Calculated properties

ωB97M-V/SMD//B3LYP-D4 with 12 explicit outer waters run on the aqueous equilibrium [La(HO2)(H2O)7]²⁺ ⇌ [La(HO2)(OH)(H2O)6]⁺ + H⁺, ligand, in any protonation state: peroxide (remark: this method missed its lab check; the method's mean absolute error on like measurements is 1.6 log units) finished: dissociation constant (pKa, 25 °C) = 9.7, standard Gibbs free energy of reaction at 25 °C = 55.4 kJ/mol
DLPNO-CCSD(T)/CBS//B3LYP-D4 plus ωB97M-V/SMD solvation with no outer waters and a literature proton hydration energy run on aqueous-phase deprotonation step [Au(OH)(H₂O)] → [Au(OH)₂]⁻ + H⁺ (remark: the same calculation in ωB97M-V/SMD missed its lab check; the method's mean absolute error on like measurements is 4.4 log units) finished: dissociation constant (pKa, 25 °C) = 7.8
DLPNO-CCSD(T)/CBS//B3LYP-D4 plus ωB97M-V/SMD solvation with no outer waters and a literature proton hydration energy run on ionization equilibrium C₃H₇NO₃ ⇌ H⁺ + C₃H₆NO₃⁻ (aqueous), ligand, in any protonation state: L-serinate (remark: the same calculation in ωB97M-V/SMD missed its lab check; the method's mean absolute error on like measurements is 3.2 log units) finished: dissociation constant (pKa, 25 °C) = 11.3
r2SCAN-D4/SMD//B3LYP-D4 with 12 explicit outer waters run on aqueous equilibrium [Hf(H2O)8]⁴⁺ ⇌ [Hf(OH)(H2O)7]³⁺ + H⁺ (remark: the same calculation in ωB97M-V/SMD missed its lab check; the method's mean absolute error on like measurements is 2.6 log units) finished: dissociation constant (pKa, 25 °C) = -0.5
PBE0-D3(BJ)/SMD//B3LYP-D4 with 12 explicit outer waters run on loss of H⁺ from [CoCl₂(H₂O)₄]⁺ to give [CoCl₂(OH)(H₂O)₃] in water (remark: the same calculation in ωB97M-V/SMD missed its lab check; the method's mean absolute error on like measurements is 2.2 log units; a species often fell apart among outer waters) finished: dissociation constant (pKa, 25 °C) = 5.6
PBE0-D3(BJ)/SMD//B3LYP-D4 with no outer waters and a literature proton hydration energy run on the aqueous equilibrium [In(C6H5O7)(H2O)3] ⇌ [In(C6H5O7)(OH)(H2O)2]⁻ + H⁺, ligand, in any protonation state: citrate (remark: the same calculation in ωB97M-V/SMD missed its lab check; the method's mean absolute error on like measurements is 4.1 log units) finished: dissociation constant (pKa, 25 °C) = 5.7
r2SCAN-D4/SMD//B3LYP-D4 with no outer waters and a literature proton hydration energy run on reaction [WO₂(OH)₂(H₂O)₂] ⇌ [WO₃(OH)]⁻ + 2 H₂O + H⁺ in aqueous solution (remark: the same calculation in ωB97M-V/SMD missed its lab check; the method's mean absolute error on like measurements is 4.0 log units) finished: dissociation constant (pKa, 25 °C) = 1.4
r2SCAN-D4/SMD//B3LYP-D4 with 12 explicit outer waters run on loss of H⁺ from [Ca(H₂PO₄)(H₂O)₇]⁺ to give [Ca(HPO₄)(H₂O)₇] in water, ligand, in any protonation state: phosphate (remark: the same calculation in ωB97M-V/SMD missed its lab check; the method's mean absolute error on like measurements is 2.6 log units) finished: dissociation constant (pKa, 25 °C) = -0.5